Simulation summary

We ran PBEsol on HSE06 geometries on Se<sub>O</sub> in IGZO (InGaZnO<sub>4</sub>) (#10) (Ga and Zn ordered in rows, charge +1, spin 1/2, on the O site with 2 Ga and 2 Zn at a mean 2.03 Å, about Cs symmetry, nucleus: In with 6 O at 2.13 to 2.25 Å, 4.65 Å from the atom with the most spin, mean of 2 alike) (remark: this charge is never the stable one) and found that its e²Qq/h of ¹¹⁵In is 199 MHz and its ∫(ρ↑ − ρ↓) dV over the atom's Voronoi cell is 0.000 electrons. When the etch step (*O)SiF3 + COF2(g) → *OCOF + SiF4(g) (COF2 breaking the last Si-O back bond; once the site has reacted with 2 HF) on OH-functionalized amorphous SiO<sub>2</sub> at 4.1 OH/nm² (Si center with bond distances of 1.56, 1.57 and 1.57 Å to F and 1.60 Å to O before reaction, 1.60 Å bond cleaved, 1.45 nm² simulation cell) is calculated with rev-vdW-DF2//r2SCAN+rVV10 (remark: not checked against measurements; one patch of a glass that a learned potential made; one site of one small amorphous model; the surface is metastable, as it has a lower form), the initial-state adsorption energy E<sub>ad</sub> (negative for binding) is -0.40 eV, the reaction energy ΔE<sub>r</sub> (free reactants → free products) is -0.21 eV, the rxn energy (sep. reactants → sep. products, best site found) is -0.50 eV and the reaction energy before product desorption (relative to isolated reactants) is -0.45 eV.